DFT results

At the r2SCAN molecular dynamics level, the recoil ejection of ZnCl from the surface of rearranged amorphous InGaZnO$_{4}$ with OH, then modified by adding 3.4 HCl per nm² (outward momentum normal to the surface imparted to the entire ZnCl moiety, attached via 2 Zn–O bonds with its Zn lying 1.08 Å beneath the topmost atom, 1.16 nm² simulation cell, 0 K) (remark: not checked against measurements; may be off, as the trajectory didn't conserve energy well; a learned potential made the glass; the threshold for a recoil of one of its atoms alone could be quite different) shows an E$_{th}$ (Zn ejected as ZnCl(OH)) of 4.98 eV. At the r2SCAN molecular dynamics level, the recoil ejection of SO2 from the surface of monolayer MoS$_{2}$ with 11.5 O per nm² added (outward momentum normal to the surface imparted to the entire SO$_{2}$ moiety, attached via 2 S–O bonds with its S lying 3.55 Å beneath the topmost atom, 1.40 nm² simulation cell, 0 K) (remark: not checked against measurements; may be off, as the trajectory didn't conserve energy well; the threshold for a recoil of one of its atoms alone could be quite different) shows an E$_{th}$ (S ejected as SO$_{3}$) of 2.70 eV. According to r2SCAN molecular dynamics, the recoil ejection of AlF from the surface of bare α-Al$_{2}$O$_{3}$(0001) treated so that O is replaced by 2 F (7.3 per nm²) (AlF kicked collectively along the outward normal, 1 Al–O + 2 Al–F bonds to the surface, Al depth 0.88 Å below the top atom, cell area 1.37 nm², 0 K) (remark: not checked against measurements; the threshold for a recoil of one of its atoms alone could be quite different) has an E$_{th}$ (Al ejected as AlF$_{3}$) of 8.30 eV. According to r2SCAN molecular dynamics, the recoil ejection of AlF from the surface of pristine Al(100) after an uptake of 12.6 F atoms nm⁻² (kick along the outward normal to the group AlF as a whole with ligands that it shared with its neighbours, which has 5 Al-F, 2 Al-Al and 1 F-Al bonds to the surface and whose Al lies 1.16 Å below the highest atom, 1.27 nm² cell at 0 K) (remark: this method missed its lab check on differences between elements' cohesive energies; it probably has to squeeze past another atom; the threshold for a recoil of one of its atoms alone could be quite different) has a threshold recoil energy of 13.1 eV and a minimum recoil energy for ejection over the removal energy at frozen geometry of 1.35.